With DFT-PBEsol, we obtain for Ba5Hf4O13 [#139] (uniaxial strain ε = -2% along [001]) a cell volume per atom of 14.7 Å3/atom.

Calculations on RuPt6Ni [#123] with PBEsol+SOC yield a magnetization M of 0.07 μB per atom.

With DFT-r2SCAN, we obtain for WNi4 [I4/m] (+3% biaxial strain in the (110) plane, other dimensions held) a DOS within ~0.2 eV of EF of 0.955 states/eV per atom, an elastic strain energy of 33.66 meV per atom and a mean biaxial stress (tension positive) of 14.95 GPa.

With PBE+U, we obtain for Ca2GdIr2Ga7 [R-3m] a magnetization M of 0.60 μB per atom.

Calculations on L10 PtMn with DFT-HSE06 yield a maximum site-projected spin moment of 4.188 Bohr magnetons. As measured, PtMn (P4/mmm) has an ordered moment of 4.3 μB (for Mn, neutron diffraction).

With MS-PBEl, we obtain for SrMg3SiN4 [#8] a CBM effective mass of 0.30 m_0.

With DFT-PBEsol, we obtain for NpIr2Si2 [P4/nmm] (remark: not the ground state) a frequency of the lowest Γ-point optical mode (negative values denote imaginary frequencies) of 59.91 1/cm.

Calculations on Cu2HfP2 [P-3m1] with DFT-PBEsol (remark: without LO-TO splitting) yield an ω_max(Γ) of 357 1/cm.

With DFT-PBEsol, we obtain for half-Heusler TiNiGe [F-43m] a compression modulus of 160 GPa.

With rMS-RPBEl, we obtain for ScHfN [P-6m2] a calculated energy gap of 0.00 eV.

Calculations on HfSiO4 [Cmmm] (+2.4% biaxial strain in the (010) plane) with DFT-HSE06 yield a calculated energy gap of 3.41 eV. When unstrained HfSiO4 (amorphous) is measured, the band gap is 6.0 eV.

Calculations on 2H delafossite CuCrO2 with DFT-HSE06 yield a magnetization M of 0.75 μB per atom.

With DFT (LDA), we obtain for Li2ScRuO6 [#225] a DOS within ~0.2 eV of EF of 0.298 states/eV per atom.

With r2SCAN+SOC, we obtain for Pt7Al [#225] (+3% axial strain along [111] at fixed cross-section) an elastic strain energy of 14.76 meV per atom and a uniaxial stress (+ tensile, − compressive) of 9.874 GPa.

With rVV10, we obtain for C18H8N4O2 [#14] (at a pressure of 1 GPa) a frequency of the lowest Γ-point optical mode (negative values denote imaginary frequencies) of 33.43 1/cm.

With DFT-PBEsol, we obtain for ZrTaPt8 [#65] a cell volume per atom of 15.7 Å3/atom.